{"formula": "OH-terminated amorphous SiO2 (4.1 OH nm⁻²)", "case": "tricarbonyl(2,3-dimethylbutadiene)ruthenium adsorbed on a full inhibitor layer of butylphosphonic acid (bound by BuPO3H2 + OH* → PC4H10O3* + H2O; 3.4 per nm²), less one molecule per cell,, 1.45 nm² cell, gas at 10 Pa", "xc": "transition-state theory on r2SCAN+rVV10", "remark": "not checked against measurements; one patch of a glass that a learned potential made; the slab has a lower form; with estimated vibrations", "log₁₀ of the equilibrium fractional surface coverage of the undissociated molecule at 250 °C, reactions excluded": -7.5}